Computed values

With PBEsol, we obtain for Cr5C4N (0 1 1) [Amm2, orthorhombic] (spin polarization neglected) a surface energy per unit area of 3.8 J/m^2.
With r2SCAN, we obtain for LiRhPdSb (0 0 1) [P4/nmm, tetragonal] a surface energy per unit area of 1.0 J/m^2.
With r2SCAN+rVV10, we obtain for OsSiTe (0 0 1) [P21/c, monoclinic] a surface energy per unit area of 1.5 J/m^2.
With r2SCAN+rVV10, we obtain for the (131) surface of RaPrCuS3 [Cmcm] a surface energy per unit area of 0.8 J/m^2.
With r2SCAN, we obtain for zinc-blende indium antimonide (2 1 0) a surface energy per unit area of 0.6 J/m^2.
Calculations on the (201) surface of ZnAs2 [Pna21] with r2SCAN yield a surface energy per unit area of 0.6 J/m^2.
Calculations on Ga2Al3 (10-11) [R-3m, rhombohedral] with r2SCAN yield a surface energy per unit area of 0.7 J/m^2.
Calculations on TlSn2Br5 (1 0 2) [P21/c, monoclinic] with r2SCAN+rVV10 yield a surface energy per unit area of 0.2 J/m^2.
Calculations on the (001) surface of CsMoOBr3F2 [P-1] with r2SCAN+rVV10 yield a surface energy per unit area of 0.1 J/m^2.
Calculations on LiLa2Mg3 (0001) [R-3m, rhombohedral] with r2SCAN yield a surface energy per unit area of 0.8 J/m^2.
With r2SCAN, we obtain for TaWReBe (3 1 1) [F-43m, cubic] a surface energy per unit area of 2.1 J/m^2.
Calculations on CsTl3Sn4S6 (01-12) [R3, rhombohedral] with r2SCAN+rVV10 (remark: perhaps lowered by a distortion) yield a surface energy per unit area of 0.3 J/m^2.
Calculations on Ba4GaAl5WO16 (2 1 3) [I-4m2, tetragonal] with r2SCAN (remark: perhaps lowered by a distortion) yield a surface energy per unit area of 1.2 J/m^2.
Calculations on YZnSi (10-12) [P63/mmc, hexagonal] with r2SCAN yield a surface energy per unit area of 1.2 J/m^2.
Calculations on half-Heusler zirconium nickel tin (1 1 0) (spin polarization neglected) with r2SCAN yield a surface energy per unit area of 2.0 J/m^2.
Calculations on SrCa2PbTe4 (0 0 1) [P4/mmm, tetragonal] with r2SCAN+rVV10 yield a surface energy per unit area of 0.4 J/m^2.